Simulation summary

Compound & System & Method & Remark & ⁷¹Ga C_Q [MHz] & Electric-field-gradient (EFG) asymmetry η \\
\hline
amorphous Ga-Zn-O with Ga:Zn = 2:1 & Ga atom (bonded to 5 O; to 4 O without the defect; 3.91 Å from the defect) at interstitial H (charge -1; as a hydroxyl; nearest metals Ga at 2.4 Å, Zn at 2.5 Å, Ga at 2.7 Å, Zn at 2.8 Å and Ga at 2.9 Å) & DFT-r2SCAN & such values missed their lab check; a learned potential made the glass; metals trap two of the electrons; includes a lasting rearrangement of the glass & 12.1 & 0.32 \\